DFT results

RPBE + Boltzmann transport gives ReBe2 (P63/mmc) (remark: the same calculation in r2SCAN missed its lab check) a phonon-limited resistivity at 373 K (along a) of 25.3 μΩ cm, a phonon-limited resistivity at 373 K (along c) of 17.4 μΩ cm and a phonon-limited resistivity at 373 K (averaged over directions) of 22.0 μΩ cm.
LAK with a full core hole on r2SCAN geometries gives an O atom (neighbours Ga at 1.90 Å (which has 4 O), In at 2.13 Å (5 O), In at 2.14 Å (5 O); 2.67 Å from the defect) at an O vacancy (charge 0; the missing O was bonded to 1 In, 1 Ga and 1 Zn; nearest metals In at 1.8 Å, Zn at 1.9 Å, Ga at 2.3 Å, In at 2.9 Å and In at 3.5 Å) in InGaZnO4 (amorphous) (remark: such values missed their lab check; a learned potential made the glass) a shift of the onset of the O K-edge absorption (relative to the same atom without the defect) of 0.17 eV and a shift of the centroid of the O K-edge absorption (relative to the same atom without the defect) of -0.06 eV.
PBEsol + non-self-consistent spin-orbit coupling on rescaled r2SCAN geometries predicts that a free-standing 1.01 nm thick (0001) film of TaN (P-6m2) (7 atomic layers, both faces Ta-terminated, 300 K, current along [11-20]) (remark: not checked against measurements; functionals differ widely on its moments) has a ballistic conductance per width of 8.26 G₀/nm, a ballistic conductance per cross-sectional area of 0.637 ×10¹⁵ S/m², a ratio to the bulk's ballistic conductance per area of 33.5 and a ratio to the bulk's conductivity (at the same constant relaxation time) of 32.5.
PBE0-D3(BJ)//ωB97X-D3(BJ) gives the gas-phase dissociation ZnMeF → ZnF + CH3 (remark: not checked against measurements) a bond dissociation energy at 0 K of 3.16 eV.